First-principles data

Compound  System  Functional  Length of the shortest tungsten–tungsten bond [Å]  W-W bond length (max) [Å]  Interatomic distance of the W-O bond (substrate to adsorbate) [Å]
bare W(110)  surface W atom (bonded to 10 W, and to O of the adsorbate; 0.1 Å above the adsorbate-free surface's top heavy atom) beside intact adsorbed MeOH, coverage 0.88 per nm²  r²SCAN+rVV10  2.75  3.19  2.22